Formula & Space group & Case & experiment & Functional & Remark & Result \\
\hline
Ag$_2$MgGeTe$_4$ & I$\bar{4}$ & - & - & AM05 & doubtful: the gap is so narrow that the bands may be inverted & hole effective mass m$_h$* harmonically averaged over directions 0.098 mₑ \\
Zr$_4$BiAs$_3$Se$_4$ & Cm & - & - & DFT-r2SCAN & - & mass density 7.109 g/cm3; average nearest-neighbor distance 2.686 Å; a 6.550 Å; lattice parameter b 12.95 Å; c lattice constant 6.552 Å; interaxial angle β in the conventional cell 110.4 ° \\
Co$_3$Ni$_2$ & C2/m & - & - & DFT-r2SCAN & - & mean density of states in a window of roughly ±0.2 eV centred on E$_F$ 0.762 states/eV per atom; degree of spin polarisation around E$_F$ -65.61 %; maximum spin magnetic moment on a single atom 1.968 μB \\
V$_2$Au & P$\bar{1}$ & - & - & DFT-r2SCAN & - & a 3.170 Å; lattice parameter b 4.944 Å; c lattice constant 6.196 Å; mass density 11.32 g/cm3; average nearest-neighbor distance 2.553 Å; mean bond length at the V site for 10-fold coordination 2.663 Å \\
La5YAu4Li2 & I4mm & - & - & AM05 & - & mean density of states in a window of roughly ±0.4 eV centred on E$_F$ 1.042 states/eV per atom \\
Mg2V2O7 & C2/m & - & - & DFT-PBEsol & - & transverse sound velocity v$_t$ of the polycrystalline aggregate 3.628 km s⁻¹; θ$_D$ from elastic constants 528.2 K \\
BaLaPd2Sb2 & P-3m1 & - & - & vdW-DF & - & formation enthalpy -1.06 eV atom⁻¹ \\
SrPb2Br5Cl & Cm & - & - & DFT-PBEsol & doubtful & hole effective mass m$_h$* harmonically averaged over directions 2.443 mₑ \\
Ba$_4$SeS$_2$Te & Pmmm & uniaxially strained by +1.5% along [001] & - & DFT-r2SCAN & - & static ε$_r$ 16.7 \\
CaLaCuGa & F$\bar{4}$3m & - & - & DFT-HSE06 & - & C44 33.53 GPa; VRH Poisson's ratio 0.265; polycrystalline longitudinal elastic wave velocity v$_l$ 4.016 km s⁻¹; transverse sound velocity v$_t$ of the polycrystalline aggregate 2.272 km s⁻¹; θ$_D$ from elastic constants 256.8 K \\
MgLi$_2$SnTe$_4$ & I$\bar{4}$ & - & - & DFT-PBEsol & - & static ε$_r$ 9.2 \\
Cu3Au-type MnNi$_3$ & - & uniaxially strained by -2% along [110] & unstrained MnNi3 (Pm-3m): ordered moment = 3.2 μB (for Mn, ordered alloy) & LDA (VWN) & - & mean density of states in a window of roughly ±0.2 eV centred on E$_F$ 1.296 states/eV per atom; average v$_F$ 2.149 10⁵ m/s; degree of spin polarisation around E$_F$ 16.87 %; maximum spin magnetic moment on a single atom 2.934 μB \\
Sr$_2$PdPtPb$_6$ & Amm2 & - & - & DFT-PBEsol & - & formation enthalpy -0.38 eV atom⁻¹ \\
TiCr2 & Fd-3m & +1.12% shear strain between [001] and [110] & - & DFT-HSE06 & without LO-TO splitting & maximum zone-center phonon frequency (no LO-TO splitting) 409 cm^-1 \\
CaCdOTe & P6$_3$mc & - & - & MACE-MPA-0+D3(BJ) (machine-learned potential) & - & formation enthalpy -1.55 eV atom⁻¹ \\
YAsV$_2$O$_8$ & I$\bar{4}$m2 & - & - & DFT-r2SCAN & - & mass density 4.297 g/cm3; average nearest-neighbor distance 1.796 Å; a 6.989 Å; c lattice constant 6.229 Å; average distance from the As site to its 8 nearest neighbors 2.296 Å \\
Ag₂ThBr₆ & P3̄1m, #162 & - & - & r2SCAN+D3(BJ) & doubtful & m$_e$* 0.42 mₑ \\
RuCuAl$_4$ & R$\bar{3}$m & - & - & DFT-r2SCAN & - & bulk resistivity × MFP, c direction 24.16 10⁻¹⁶ Ω m² \\
ordered Si$_{0.5}$Ge$_{0.5}$ & P3m1 & under biaxial strain of +3% in the (0001) plane & - & DFT-PBEsol & - & E(ε) − E(0) 22.15 meV/atom; direction-averaged in-plane stress σ$_{ip}$ (positive for tension) 5.147 GPa \\
YScIn$_2$N$_4$ & P2/m & under biaxial strain of -1.2% in the (001) plane & - & DFT-r2SCAN & - & calculated lowest direct bandgap 2.530 eV \\
ordered Ga$_{0.6}$In$_{0.4}$Bi & I$\bar{4}$m2 & under biaxial strain of +0.8% in the (100) plane & - & DFT (LDA) & - & calculated energy gap 0.00 eV \\
VGeBi & I4mm & - & - & DFT-r2SCAN & without LO-TO splitting & maximum zone-center phonon frequency (no LO-TO splitting) 243 cm^-1 \\
Nb₄C₂SeSTe₂ & Cm, #8 & - & - & vdW-DF-C09 & - & calculated energy gap 0.00 eV \\
MgCu$_2$GeTe$_4$ & I$\bar{4}$2m & - & - & N12 & - & formation enthalpy -0.21 eV atom⁻¹ \\
BaZrV$_2$O$_8$ & P$\bar{3}$m1 & - & - & PET-OMat-S (machine-learned potential) & - & C44 26.65 GPa; VRH Poisson's ratio 0.312; polycrystalline longitudinal elastic wave velocity v$_l$ 5.203 km s⁻¹; transverse sound velocity v$_t$ of the polycrystalline aggregate 2.722 km s⁻¹; θ$_D$ from elastic constants 349.4 K \\
ScSbNi$_2$O$_6$ & R3 & under biaxial strain of -1.5% in the (11$\bar{2}$0) plane & - & DFT-PBEsol & not the ground state & lowest ω$_{opt}$(Γ) (< 0 if imaginary) 168.5 cm^-1 \\
In$_2$AlAs$_3$ & Cm & - & - & DFT (LDA) & - & V/N 21.3 A^3/atom \\
InGa2P3 & I-4m2 & -1.2% biaxial strain in the (001) plane & - & DD-RSH-CAM & - & calculated lowest direct bandgap 2.053 eV \\
CdInGaSiO$_6$ & R3 & - & - & MACE-MPA-0 (machine-learned potential) & - & θ$_D$ from elastic constants 492.1 K \\
NaCaScF6 & P3 & - & - & DFT-PBEsol & - & V/N 11.1 A^3/atom \\
LuCuSSe & P3m1 & - & - & DFT (LDA) & doubtful: it includes the strain energy of another functional's geometry & formation enthalpy -1.30 eV atom⁻¹ \\
Ti$_2$MoGa$_2$ & C2/m & - & - & HSEsol & - & mean density of states in a window of roughly ±0.2 eV centred on E$_F$ 0.427 states/eV per atom \\